DFT results

crystal & functional & remark & result \\
\hline
PrNbO$_4$(22$\bar{1}$) (C2/c) deposited on Sr$_2$NBr(0001) (R$\bar{3}$m) & r2SCAN+rVV10 & - & work of separation (WoS) 0.765 J m-2; shortest interatomic distance across the interface 2.57 Å; interface dipole -0.179 eV \\
F-43m InP(110) on I4/mmm Ba2ZrS4(001) & r2SCAN+rVV10 & - & work of separation (WoS) 0.484 J m-2; shortest interatomic distance across the interface 2.58 Å; interface dipole 1.51 eV \\
KNdS$_2$(10$\bar{1}$4) (R$\bar{3}$m) deposited on Ga$_2$O$_3$(100) (C2/m) & r2SCAN+rVV10 & - & work of separation (WoS) 0.485 J m-2; shortest interatomic distance across the interface 2.44 Å; interface dipole -0.805 eV \\
V(100) (Im$\bar{3}$m) contact on AlGa$_3$N$_4$(010) (Cm) [wurtzite (11-20)] & r2SCAN+rVV10 with HSE06 band edges & this method failed a lab check: a barrier's change between two metals on one substrate & electron Schottky barrier 1.12 eV; hole Schottky barrier 2.62 eV \\